amorphous SiO2 with 4.1×10¹⁴ OH/cm², reaction [CHO2]* + Hf(NMe2)4 → NMe2* + [CHO2]Hf(NMe2)3 (Hf(NMe2)4 = tetrakis(dimethylamido)hafnium) at a full inhibitor layer of HCOOH (bound by HCOOH + OH* → CHO2* + H2O; 4.1 per nm²), less one molecule per cell,, at a gas pressure of 10 Pa, in a 1.45 nm² simulation cell by transition-state theory on optB88-vdW//r²SCAN+rVV10 (remark: not checked against measurements; a higher saddle may lie on the way; one patch of a glass that a learned potential made; the slab has a lower form; with estimated vibrations) -> base-10 logarithm of the per-site net rate in s⁻¹ at 150 °C, assuming no competing reactions -2.7, base-10 logarithm of the per-site net rate in s⁻¹ at 250 °C, assuming no competing reactions -3.2, base-10 logarithm of the per-site net rate in s⁻¹ at 350 °C, assuming no competing reactions -3.5
bare W(110), reaction W-[C2H6Si]* + HfCl4 → W-HfCl3* + [C2H6Si]Cl* at a full inhibitor layer of dichlorodimethylsilane (bound by SiMe2Cl2 → SiC2H6* + 2 Cl*; 2.0 per nm²), 1.48 nm² cell, gas at 10 Pa by transition-state theory on optB88-vdW//r²SCAN+rVV10 (remark: not checked against measurements; from a constrained structure, not a true saddle; the product can fall back, so it assumes a further step that takes 1 s; with estimated vibrations) -> base-10 logarithm of the per-site net rate in s⁻¹ at 150 °C, assuming no competing reactions -25.1, base-10 logarithm of the per-site net rate in s⁻¹ at 250 °C, assuming no competing reactions -23.0, base-10 logarithm of the per-site net rate in s⁻¹ at 350 °C, assuming no competing reactions -21.5